First-principles data

| Crystal | System | Functional | Remark | Zn 1s BE shift (initial state only) vs. mean Zn BE of the defect-free film [eV] | Initial-state Zn 1s core-level binding energy shift relative to the same atom in the defect-free structure [eV] |
|---|---|---|---|---|---|
| amorphous In-Ga-Zn oxide (In:Ga:Zn = 2:1:3) | Zn atom (bonded to 4 O; to 3 O without the defect; 3.81 Å from the defect) at interstitial H (charge -1; as a hydroxyl; nearest metals Ga at 2.3 Å, Zn at 2.6 Å, Ga at 2.6 Å, In at 2.8 Å and In at 2.8 Å) | DFT-r2SCAN | not checked against measurements; a learned potential made the glass; metals trap two of the electrons, and in HSE06 such forms are almost never as stable as charge +1; includes a lasting rearrangement of the glass; without the cell's charged background, about 0.2 eV higher per unit of positive charge; with the core hole its sign may differ | 0.26 | -0.26 |
| amorphous In-Zn oxide (In:Zn = 1:2) | Zn atom (bonded to 4 O; 3.86 Å from the defect) at an O vacancy holding one H (charge -1; as H on metal; the missing O was bonded to 4 Zn; nearest metals Zn at 1.8 Å, Zn at 1.8 Å, Zn at 2.0 Å, Zn at 2.1 Å and Zn at 2.9 Å) | DFT-r2SCAN | not checked against measurements; a learned potential made the glass; it may ionize in a larger cell; metals trap two of the electrons, and in HSE06 such forms are almost never as stable as charge +1; without the cell's charged background, about 0.2 eV higher per unit of positive charge; with the core hole its sign may differ | 0.46 | 0.09 |